Calculated properties

Calculations on the reaction H2* → 2 H* on Ir(211) precovered with 2.2 hfac per nm² (1.82 nm² cell, hfac: hexafluoroacetylacetonate) with RPBE//rev-vdW-DF2 (remark: the saddle is mainly another motion than the bond's breaking) yield a reverse barrier height, E_b,rev, from products at infinite separation on the surface of 1.03 eV. Calculations on a defect pair of a boron substitutional on magnesium and a boron substitutional on magnesium in periclase (magnesium monoxide) (charge -1, spin 1/2, about C2v symmetry, nucleus: B with 2 O at 1.44 to 1.50 Å, 1 B at 1.55 Å and 1 Mg at 2.39 Å, part of the defect and with the most spin, mean of 2 alike) with r2SCAN on HSE06 geometries (remark: in a test radical the isotropic part was over 25% off the all-electron value) yield a ¹¹B Fermi contact term A_iso of 23.7 MHz and a b(¹¹B) (A∥ = a + 2b) of 28.5 MHz. Calculations on an O atom (bonded to 3 Ga at 1.83 to 2.00 Å) in amorphous In-Ga oxide (In:Ga = 1:5) (defect-free, quenched sample 7) with r2SCAN with semicore states (remark: such values missed their lab check; a learned potential made the glass) yield a nuclear quadrupole coupling constant C_Q of ¹⁷O of 4.77 MHz. With r2SCAN+rVV10, we obtain for the reaction Si-O-H* + SiH3(NiPr2) → Si-O-SiH3* + HNiPr2 (next cycle's ligand exchange; following O-H* + SiCl4 → O-SiCl3* + HCl and then O-SiCl3* + H2O → O-SiCl2(OH)* + HCl and then O-SiCl2(OH)* + H2O → O-SiCl(OH)2* + HCl and then O-SiCl(OH)2* + H2O → O-Si(OH)3* + HCl; the grafted Si is bonded to one O of the surface) on α-cristobalite SiO2(101) surface with 4.9 single silanol groups/nm² (1.63 nm² supercell) (remark: not checked against measurements; the by-product is still bonded) an energy of reaction with all products still adsorbed, relative to the isolated reactants of -0.69 eV and a desorption energy of the gaseous byproduct of 0.06 eV. Calculations on a loss peak (mostly the Si-H stretch of SiH2 bonded to N and O) in the infrared difference spectrum (after less before, reacting groups only, field normal to the surface, 20 cm-1 line width) of the step O-SiH2(NEt2)* + H2O → O-SiH2(OH)* + HNEt2 (earlier: SiH2(NEt2)2 binds at O-H and loses NEt2 as HNEt2) on InGaZnO4 (amorphous, surface OH: 6.9 nm⁻²) (cell area 1.2 nm²) with r2SCAN+rVV10 (remark: not checked against measurements; one small patch, and a learned potential made the glass; the product may have lower forms) yield a decrease in IR intensity per cell (single-line equivalent, matched by peak height) of 24 km/mol. Calculations on the etch step SF4(g) → 3 F (each on 1 Si) + SF (on 1 N), with the surface's Si-N parted, and Si-N and Si-N formed (SF4 breaking its S-F bond) on uncovered (0001) surface of beta-phase Si3N4 (1.50 nm² surface cell) with r2SCAN+rVV10 (remark: not checked against measurements; no saddle was found; the surface is metastable, as it has a lower form) yield a kinetic barrier from the starting point of the reaction pathway of 0.00 eV. With r2SCAN + Landauer transport, we obtain for Zn at the (11-21)[1-100] symmetric tilt grain boundary in hcp Ru (substitutional (Ru replaced), solute loading 2.39 atoms per nm²) (remark: this method missed its lab check on pure metals' clean boundaries; may not be converged) an added area-specific resistance vs. the undoped boundary of 0.121 fΩ m², a resistance–area product (RA) of 0.517 fΩ m², a ⟨R⟩, average electron reflection probability of 44.8 % and a G/A (Landauer) of 0.8655 ×10¹⁵ S/m². Calculations on a defect pair of an indium substitutional on hafnium and a sulfur substitutional on oxygen in monoclinic hafnium(IV) oxide (P21/c, No. 14) (charge 0, spin 1/2, on the O site with 3 Hf at a mean 2.08 Å, about C1 symmetry, nucleus: Hf with 7 O at 2.07 to 2.24 Å and 1 S at 2.82 Å, 2.82 Å from the atom with the most spin) with r2SCAN on HSE06 geometries (remark: this charge is never the stable one) yield a spin-up minus spin-down electron count in the atom's Voronoi cell of -0.008 electrons. Calculations on the etch step *Ga + *OH + HF(g) + NH3(g) → *Ga-F + H2O(g) + NH3(g) (HF turning OH into H2O, with NH3 as the proton's relay) on GaN(0001) (0.75 ML OH + 0.25 ML H2O, occupying all Ga top sites) (1.05 nm² surface cell) with rev-vdW-DF2//r2SCAN+rVV10 (remark: not checked against measurements; the polar slab has an unscreened field; the surface is metastable, as it has a lower form) yield a joint adsorption energy of both molecules prior to reaction, with negative values for bound states of -1.21 eV, an E_rxn, isolated reactants to isolated products of -0.26 eV, a ΔE (separated reactants → separated products, best site) of -0.33 eV, an energy of the adsorbed products relative to the separated reactants, before desorption of -1.07 eV and a ΔE_des for both gaseous products of 0.81 eV. With PBEsol (partly with r2SCAN force constants) + T-matrix and Boltzmann transport, we obtain for a molybdenum substitutional on aluminum in wurtzite aluminium nitride (P63mc, No. 186) (1 × 10^20 defects per cm^3, each with charge -1 and 4 unpaired electrons, no scattering by free carriers, mean over crystal directions) (remark: the same calculation in r2SCAN missed its lab check on dopants that give free carriers; the defect's scattering is probably a little low; leaves out scattering by the defect's spin or reorientation; rough, as an atom is too loosely held to be harmonic; rough, as its distortion may be an artifact of one k-point) a lattice thermal conductivity κ_L at 200 K of 116 W/(m·K), a lattice thermal conductivity κ_L at 400 K of 81.0 W/(m·K) and a lattice thermal conductivity κ_L at 600 K of 61.8 W/(m·K). Calculations on Rh(CH2CHCH2)(CH2CHCH)* dissociation into Rh(CH2CHCH2)* and CH2CHCH* on Rh(100) with optB88-vdW//rev-vdW-DF2 (remark: the same calculation in rev-vdW-DF2 missed its lab check) yield an E_a from the adsorbed reactant of 0.20 eV. With r2SCAN+rVV10 with HSE06 band edges, we obtain for a boron substitutional on tellurium in monoclinic BiSbTe3 (P2/m, No. 10) (ordered alloy, 2n site, 1 Sb + 2 Bi nearest neighbours at a mean 3.04 Å, elemental reservoirs) (remark: an unsure finite-size correction; not checked against measurements) a ΔH_f (E_F = E_VBM + E_g/2) of 3.59 eV and a favoured charge state with the Fermi energy at the middle of the band gap of -1 e. With HSE06 on r2SCAN geometries, we obtain for Ga-site Cd at the 30° As-core Shockley partial in cubic gallium monoarsenide (F-43m, No. 216) (Burgers vector 1/6⟨112⟩, line along ⟨110⟩, glide plane (111), core structure: glide set, with its core atoms paired along the line, one defect per 16.0 Å of line) (remark: the same calculation in r2SCAN missed its lab check in Si; includes the potential of a charged line, which depends on the cell) a defect–dislocation interaction energy at defect charge q = -1, with attraction counted as positive of 0.57 eV. With HSE06 hybrid DFT, we obtain for C on O's site next to Ga on Al's site in α-Al2O3 (R-3c) (charge +1, spin 1/2, about C1 symmetry, nucleus: O with 1 C at 1.52 Å and 3 Al at 1.86 to 2.08 Å, 1.52 Å from the atom with the most spin) (remark: this charge is never the stable one) a ¹⁷O A_iso of -4.58 MHz, a ¹⁷O anisotropic HFCC A_aniso (A∥ = A_iso + 2A_aniso) of -8.14 MHz, a ¹⁷O quadrupolar coupling constant C_Q of -8.74 MHz, an EFG asymmetry parameter η of 0.38, a spin-up minus spin-down electron count in the atom's Voronoi cell of 0.038 electrons and a s-orbital spin population in the atom's PAW sphere of 0.001 electrons. Calculations on 7.6×10²⁰ cm⁻³ B-doped SiC (polytype 3C, F-43m, Si-site dopant fraction 1.56%) (neutral dopants arranged periodically, fixed undoped r2SCAN cell, without spin-orbit interaction) with r2SCAN meta-GGA (remark: not checked against measurements) yield a band velocity at E_F normalised to the undoped value after correction for band folding by the dopant array of 0.97, a band-unfolding weight on the Fermi surface of 92 %, a B character of the band at the Fermi surface of 1.4 % and a Fermi-surface band character from the original atom on the dopant site, before substitution of 0.4 %. Calculations on a silver substitutional on germanium in rutile germanium(IV) oxide (charge -1, spin 1, about D2h symmetry, nucleus: O with 2 Ge at 1.82 Å and 1 Ag at 2.04 Å, 2.04 Å from the atom with the most spin, mean of 2 alike) with r2SCAN on HSE06 geometries yield a ¹⁷O quadrupolar coupling constant C_Q of 8.06 MHz and a spin-up minus spin-down electron count in the atom's Voronoi cell of 0.135 electrons. Calculations on La on Hf's site next to interstitial H in HfSiO4 (I41/amd) (in its lowest form at each charge) with DD-r2SCAN (remark: not checked against measurements) yield a (2+/+) charge transition level above the VBM of 0.81 eV, a pressure coefficient of the (+2/+1) transition level relative to the valence band maximum of -8 meV/GPa and a d[E_C − ε(+2/+1)]/dP of 32 meV/GPa. Calculations on F/Nb(110) (1.6 fluorine atoms per square nanometre, energetically most favourable site) with rev-vdW-DF2 yield a lowest of the three vibrational frequencies of F (host atoms fixed) of 170 cm-1, a middle of the three vibrational frequencies of F (host atoms fixed) of 216 cm-1 and a highest of the three vibrational frequencies of F (host atoms fixed) of 338 cm-1.